Calculated properties

Q: What does DFT-PBEsol give for the point defect V_Ca⁰ in Ca₂MgAu (P4/mmm) (32-site supercell, all Δμ = 0 relative to the elemental phases)?
A: The ΔE_f is 1.46 eV.